{"compound": "Sc/F co-substituted rutile TiO2 (1 Ti-site Sc and 1 O-site F per 16 f.u.)", "system": "lowest arrangement found, stress-free, space group Cm, the ideal rutile cell's axes a ≤ b", "method": "r²SCAN+rVV10", "remark": "this method missed its lab check; functionals disagree on how polar it is; the cell is polar, so this may be a frozen ferroelectric's response; undoped rutile TiO2 comes out much too soft", "ω_soft (E ∥ a) [1/cm]": 40, "soft-mode frequency along the b axis [1/cm]": 40, "wavenumber of the soft transverse optical phonon polarised along c [1/cm]": 48, "fractional soft-mode contribution to ε_ion along a": 0.58, "fraction of the b-axis ionic permittivity due to the soft mode": 0.58, "soft-mode fraction of the ionic dielectric constant along c": 0.54}
{"compound": "rutile-phase TiO2 containing 1 Mg in place of Ti and 1 vacant O site per 8 formula units", "system": "lowest arrangement found, (101) film clamped to the lattice of RuO2, space group P1, the ideal rutile cell's axes", "method": "GGA-PBEsol", "remark": "the same calculation in r2SCAN+rVV10 missed its lab check; for one orientation of the dopants; the cell is polar, so this may be a frozen ferroelectric's response; r2SCAN+rVV10 missed a lab check of how strain shifts anatase's soft mode; undoped rutile TiO2 comes out much too soft", "ω_soft (E ∥ a) [1/cm]": 83, "soft-mode frequency along the b axis [1/cm]": 83, "wavenumber of the soft transverse optical phonon polarised along c [1/cm]": 95, "fractional soft-mode contribution to ε_ion along a": 0.14, "fraction of the b-axis ionic permittivity due to the soft mode": 0.12, "soft-mode fraction of the ionic dielectric constant along c": 0.21}
{"compound": "anatase-type TiO2 containing 2 interstitial H and 2 Ti-site Sc for every 8 formula units", "system": "lowest arrangement found, stress-free, space group P-1, the ideal anatase cell's axes a ≤ b", "method": "DFT-LDA", "remark": "the same calculation in r2SCAN+rVV10 missed its lab check", "ω_soft (E ∥ a) [1/cm]": 165, "soft-mode frequency along the b axis [1/cm]": 259, "wavenumber of the soft transverse optical phonon polarised along c [1/cm]": 372, "fractional soft-mode contribution to ε_ion along a": 0.16, "fraction of the b-axis ionic permittivity due to the soft mode": 0.34, "soft-mode fraction of the ionic dielectric constant along c": 0.19}
{"compound": "rutile TiO2/GeO2 (110) superlattice", "system": "3 and 1 cation planes in turn, stress-free, space group Pmmm, the ideal rutile cell's axes a ≤ b", "method": "DFT-LDA", "remark": "the same calculation in r2SCAN+rVV10 missed its lab check; undoped rutile TiO2 comes out much too soft", "ω_soft (E ∥ a) [1/cm]": 176, "soft-mode frequency along the b axis [1/cm]": 176, "wavenumber of the soft transverse optical phonon polarised along c [1/cm]": 79, "fractional soft-mode contribution to ε_ion along a": 0.29, "fraction of the b-axis ionic permittivity due to the soft mode": 0.29, "soft-mode fraction of the ionic dielectric constant along c": 0.25}
{"compound": "rutile-phase TiO2 containing 2 Al in place of Ti and 1 vacant O site per 8 formula units", "system": "lowest arrangement found, (110) film clamped to the lattice of SnO2, space group P1, the ideal rutile cell's axes a ≤ b", "method": "r²SCAN+rVV10", "remark": "this method missed its lab check; the cell is polar, so this may be a frozen ferroelectric's response; r2SCAN+rVV10 missed a lab check of how strain shifts anatase's soft mode; undoped rutile TiO2 comes out much too soft", "ω_soft (E ∥ a) [1/cm]": 95, "soft-mode frequency along the b axis [1/cm]": 95, "wavenumber of the soft transverse optical phonon polarised along c [1/cm]": 80, "fractional soft-mode contribution to ε_ion along a": 0.37, "fraction of the b-axis ionic permittivity due to the soft mode": 0.24, "soft-mode fraction of the ionic dielectric constant along c": 0.37}
{"compound": "Ruddlesden-Popper Sr3Ti2O7", "system": "(001) film at +3% biaxial strain, space group Cmc21, the ideal Ruddlesden-Popper cell's axes a ≤ b", "method": "r²SCAN+rVV10", "remark": "this method missed its lab check; the cell is polar, so this may be a frozen ferroelectric's response; r2SCAN+rVV10 missed a lab check of how strain shifts anatase's soft mode", "ω_soft (E ∥ a) [1/cm]": 122, "soft-mode frequency along the b axis [1/cm]": 122, "wavenumber of the soft transverse optical phonon polarised along c [1/cm]": 197, "fractional soft-mode contribution to ε_ion along a": 0.38, "fraction of the b-axis ionic permittivity due to the soft mode": 0.38, "soft-mode fraction of the ionic dielectric constant along c": 0.27}
{"compound": "rutile TiO2/ZrO2 (100) superlattice", "system": "2 and 2 cation planes in turn, stress-free, space group Pc, the ideal rutile cell's axes", "method": "DFT-LDA", "remark": "the same calculation in r2SCAN+rVV10 missed its lab check; the cell is polar, so this may be a frozen ferroelectric's response; undoped rutile TiO2 comes out much too soft", "ω_soft (E ∥ a) [1/cm]": 176, "soft-mode frequency along the b axis [1/cm]": 160, "wavenumber of the soft transverse optical phonon polarised along c [1/cm]": 243, "fractional soft-mode contribution to ε_ion along a": 0.18, "fraction of the b-axis ionic permittivity due to the soft mode": 0.17, "soft-mode fraction of the ionic dielectric constant along c": 0.24}
{"compound": "CaHfO3 in its perovskite form", "system": "(111) film at 0% biaxial strain, space group P21/c, pseudocubic axes a ≤ b ≤ c", "method": "DFT-LDA", "remark": "the same calculation in r2SCAN+rVV10 missed its lab check; r2SCAN+rVV10 missed a lab check of how strain shifts anatase's soft mode", "ω_soft (E ∥ a) [1/cm]": 82, "soft-mode frequency along the b axis [1/cm]": 181, "wavenumber of the soft transverse optical phonon polarised along c [1/cm]": 181, "fractional soft-mode contribution to ε_ion along a": 0.38, "fraction of the b-axis ionic permittivity due to the soft mode": 0.26, "soft-mode fraction of the ionic dielectric constant along c": 0.26}